Computed values

When a nanosheet of Hf3Ti2S10 (space group C2/m, No. 12) (2L) is calculated with LDA, the ionization potential (IP) is 6.32 eV.
When a neutral S antisite on the Sn site (SSn) in a sheet of ZrSnS4 (36 atoms/cell) is calculated with r2SCAN+D3(BJ)-ATM (remark: doubtful), the ionization potential (IP) is 6.94 eV.
When the (110) surface of Mg3BN3 (space group P4/mmm) (8.7 Å film) is calculated with PBEsol, the ionization potential (IP) is 3.84 eV.
When the neutral Sn vacancy (VSn) (next to 1 S and 5 Se) in a sheet of Sn3S2Se4 (27 atoms/cell) is calculated with LDA, the ionization potential (IP) is 5.65 eV.
When the (010) surface of Y2PtSi (space group Amm2) (4.0 Å film) is calculated with PBEsol, the ionization potential (IP) is 2.30 eV.
We ran AM05 on a sheet of ZrSnSe4 and found that its ionization potential (IP) is 5.97 eV.
We ran TASK on a (010)-oriented SrInClBr2 surface (space group P21/m, No. 11) (14.1 Å slab) and found that its ionization potential (IP) is 6.00 eV.
When a (010)-oriented K2HSBr surface (space group P21/m, No. 11) (9.6 Å slab) is calculated with HSE12s, the ionization potential (IP) is 5.63 eV.
When a (001)-oriented Sr2VN3 surface (space group C2/c, No. 15) (18.3 Å slab) is calculated with r²SCAN, the ionization potential (IP) is 3.98 eV.
We ran LDA on a (100)-oriented MgZnO2 surface (space group Pmma, No. 51) (10.6 Å slab) and found that its ionization potential (IP) is 5.53 eV.
When a film, in (110) orientation, of CdSnSb2 (ca. 14 Å thick, outermost antimony exchanged for bismuth) is calculated with r²SCAN, the ionization potential (IP) is 4.56 eV.
When a (010)-oriented InAlTe3 surface (space group P21/c, No. 14) (12.2 Å slab) is calculated with HSE06, the ionization potential (IP) is 6.04 eV.
When a (001)-oriented GeSi2O6 surface (space group C2/c, No. 15) (9.0 Å slab) is calculated with vdW-DF3-opt1, the ionization potential (IP) is 8.41 eV.
When a (010)-oriented MgVO3 surface (space group Cmcm, No. 63) (10.1 Å slab) is calculated with r²SCAN, the ionization potential (IP) is 5.22 eV.
When a (11-20)-oriented K4BeP2 surface (space group R-3m, No. 166) (11.0 Å slab) is calculated with WC, the ionization potential (IP) is 2.51 eV.
We ran PBEsol on a (100)-oriented Fr5Br4I surface (space group Immm, No. 71) (5.2 Å slab) and found that its ionization potential (IP) is 5.19 eV.
We ran HSE06 on the (010) surface of BaMgSi (space group Pnma) (11.9 Å film) and found that its ionization potential (IP) is 3.09 eV.
When a (110)-oriented Zn2CdS3 surface (space group Cmc21, No. 36) (5.8 Å slab) is calculated with HSE06@PBE, the ionization potential (IP) is 6.81 eV.
When a (110)-oriented Bi2SeO6 surface (space group Ccce, No. 68) (5.3 Å slab) is calculated with HISS+SOC, the ionization potential (IP) is 7.69 eV.
We ran HSE06 on a (110) film of GdCrO4 (about 10 Å thick) and found that its ionization potential (IP) is 6.40 eV.
When a (001)-oriented MgNb2S4 surface (space group Pnnm, No. 58) (8.4 Å slab) is calculated with r²SCAN, the ionization potential (IP) is 4.35 eV.
When a sheet of TeAsCl is calculated with LDA (remark: doubtful), the ionization potential (IP) is 5.61 eV.
We ran PBEsol on a (100)-oriented tetragonal AgTaO3 surface (5.5 Å slab) and found that its ionization potential (IP) is 6.08 eV.
When a (110)-oriented In2SnS surface (space group I-42d, No. 122) (6.6 Å slab) is calculated with PBEsol, the ionization potential (IP) is 4.39 eV.
When a nanosheet of Sn2SSe3 (space group Pmn21, No. 31) (thickness 1 layer) is calculated with MGGAC (remark: doubtful), the ionization potential (IP) is 6.82 eV.
We ran r2SCAN+rVV10 on a nanosheet of In2ZrSe3 (space group P21/m, No. 11) (2L) and found that its ionization potential (IP) is 4.21 eV.
When the (10-10) surface of K4ZnSb2 (space group R-3m) (5.1 Å film) is calculated with HISS+SOC, the ionization potential (IP) is 2.12 eV.
When a (100)-oriented In4AlAsSb4 surface (space group Imm2, No. 44) (9.0 Å slab) is calculated with vdW-DF, the ionization potential (IP) is 4.58 eV.
When a nanosheet of HfPt2S6 (space group R-3, No. 148) (3L) is calculated with LDA, the ionization potential (IP) is 6.23 eV.
We ran TASK on a (11-20)-oriented BaMnPtO6 surface (space group P312, No. 149) (10.2 Å slab) and found that its ionization potential (IP) is 5.80 eV.
When a nanosheet of Hf2S3Te is calculated with r2SCAN+SOC (remark: doubtful), the ionization potential (IP) is 5.23 eV.
We ran HSE06 on a (001)-oriented KICl2 surface (space group C2/c, No. 15) (17.3 Å slab) and found that its ionization potential (IP) is 7.00 eV.